Compound & Symmetry & Theory & Crystal density [g/cm³] & Formation energy with respect to competing phases [meV per atom] & Atomization energy per atom [eV/atom] & N(E$_F$) [per eV per atom] \\
\hline
Y3Ge5 & P-62c & r2SCAN & 6.09 & 0 & 4.74 & 0.22 \\